{"compound": "a-InGaZnO4 model prepared by cooling at 270 K/ps", "system": "O atom (bonded to 1 In and 3 Zn; to 1 In, 1 Ga and 2 Zn without the defect; 2.66 Å from the defect) at interstitial H (charge -1; as H on metal; nearest metals Ga at 1.6 Å, Zn at 2.5 Å, Zn at 2.8 Å, Ga at 3.1 Å and Ga at 3.2 Å)", "method": "r²SCAN", "remark": "such values missed their lab check; a learned potential made the glass; usually not the lowest form at this charge", "¹⁷O NMR quadrupolar coupling parameter C_Q [MHz]": 1.72, "EFG asymmetry parameter η": 0.76}